[DD-RSH-CAM] rock-salt CaSe (space group Fm-3m, no. 225), substitutional As on the Se site: (+/3+) level relative to the valence band maximum = 0.31 eV, (+/3+) level's depth below the conduction band minimum = 3.30 eV, (0/+) level relative to the valence band maximum = 0.71 eV, (0/+) level's depth below the conduction band minimum = 2.90 eV, (-/0) level relative to the valence band maximum = 1.49 eV, (-/0) level's depth below the conduction band minimum = 2.12 eV
[r2SCAN with HSE06 band edges] BaAs2O6 (space group C2/c, no. 15), native O interstitial: (2-/-) level relative to the valence band maximum = 2.48 eV, (2-/-) level's depth below the conduction band minimum = 2.52 eV
[r2SCAN with HSE06 band edges] NbAlBa2O6 (space group Fm-3m, no. 225), substitutional Tm on the Ba site (remark: further charges may be stable; 4f levels left out): (0/+) level relative to the valence band maximum = 3.81 eV, (0/+) level's depth below the conduction band minimum = 0.68 eV
[HSE06 hybrid DFT] tetragonal In2S3, H interstitial defect: (0/+) level relative to the valence band maximum = 1.85 eV, (0/+) level's depth below the conduction band minimum = 0.02 eV
[HSE06 hybrid DFT] Ti2BaO5 (space group Pnma, no. 62), substitutional Ta on the Ti site, 4c site (0.27, 0.25, 0.9) (remark: further charges may be stable): (0/+) level relative to the valence band maximum = 4.18 eV, (0/+) level's depth below the conduction band minimum = 0.36 eV
[HSE06 hybrid DFT] BeHgS2 (space group Pna21, no. 33), S vacancy, on the 4a site, fractional coordinates 0.11, 0.16, 0.6 (remark: further charges may be stable): (0/2+) level relative to the valence band maximum = 1.23 eV, (0/2+) level's depth below the conduction band minimum = 1.34 eV, (2-/0) level relative to the valence band maximum = 2.55 eV, (2-/0) level's depth below the conduction band minimum = 0.03 eV
[HSE06 hybrid DFT] BaSi2O5 (space group Pnma, no. 62), Ba vacancy: (2-/-) level relative to the valence band maximum = 1.43 eV, (2-/-) level's depth below the conduction band minimum = 5.18 eV
[HSE06 hybrid DFT] ZnCd3O4 (space group Pmn21, no. 31), native Zn interstitial (remark: further charges may be stable): (+/2+) level relative to the valence band maximum = 1.26 eV, (+/2+) level's depth below the conduction band minimum = 0.05 eV, (0/+) level relative to the valence band maximum = 1.29 eV, (0/+) level's depth below the conduction band minimum = 0.01 eV
[HSE06 hybrid DFT] Zn5TeSe4 (space group I-4m2), interstitial Se: (0/+) level relative to the valence band maximum = 0.28 eV, (0/+) level's depth below the conduction band minimum = 1.79 eV
[PBE0] rock-salt MgO, F–B complex (F_O–B_Mg) (remark: B_Mg–F_O(-2) can rearrange into a lower defect; B_Mg–F_O can rearrange into a lower defect; at or just beyond a band edge in HSE06): (2-/-) level relative to the valence band maximum = 6.99 eV, (2-/-) level's depth below the conduction band minimum = 0.29 eV
[HSE06 hybrid DFT] InSiTe (space group R-3m, no. 166), substitutional I on the Te site: (0/+) level relative to the valence band maximum = 0.88 eV, (0/+) level's depth below the conduction band minimum = 0.02 eV
[HSE06 hybrid DFT] MgCa2O3 (space group P-3m1, no. 164), H interstitial defect: (-/+) level relative to the valence band maximum = 4.00 eV, (-/+) level's depth below the conduction band minimum = 1.73 eV
[PBE0] cubic Sc2O3 (space group Ia-3), Mg on Sc's site next to N on O's site (remark: Mg_Sc–N_O(+4) can rearrange into a lower defect; the host may rearrange around Mg_Sc–N_O(+4)): (3+/4+) level relative to the valence band maximum = 0.98 eV
[r2SCAN with HSE06 band edges] Ba2ZnMoO6 (space group Fm-3m), Co on Zn's site (remark: further charges may be stable): (2+/3+) level relative to the valence band maximum = 1.48 eV, (2+/3+) level's depth below the conduction band minimum = 2.14 eV, (+/2+) level relative to the valence band maximum = 1.70 eV, (+/2+) level's depth below the conduction band minimum = 1.92 eV, (0/+) level relative to the valence band maximum = 2.04 eV, (0/+) level's depth below the conduction band minimum = 1.59 eV
[DD-RSH-CAM] Sc2NdNa3Te6 (space group C2/m, no. 12), substitutional N on the Te site, Wyckoff 8j, x = 0.25, y = 0.18, z = 0.27 (remark: 4f levels left out): (-/0) level relative to the valence band maximum = 0.02 eV, (-/0) level's depth below the conduction band minimum = 1.79 eV
[HSE06 hybrid DFT] Sn3Ba2O8 (space group C2/m, no. 12), native O interstitial: (0/+) level relative to the valence band maximum = 1.05 eV, (0/+) level's depth below the conduction band minimum = 2.81 eV, (2-/0) level relative to the valence band maximum = 3.43 eV, (2-/0) level's depth below the conduction band minimum = 0.44 eV